First-principles data

According to r2SCAN+rVV10, a surface N atom (bonded to 5 Ta, and to In of the adsorbate; 0.6 Å below the adsorbate-free surface's top heavy atom) beside intact adsorbed InMe3 on clean, distorted cubic TaN(100) surface (surface concentration Γ = 0.65 nm⁻²) (remark: the thin slab distorts; the surface is metastable, as it has a lower form; at best metastable, as a reacted form is lower) has a shortest bond length N-Ta of 2.19 Å, a longest bond length N-Ta of 2.38 Å and a bond length N-In (to the adsorbate) of 2.27 Å.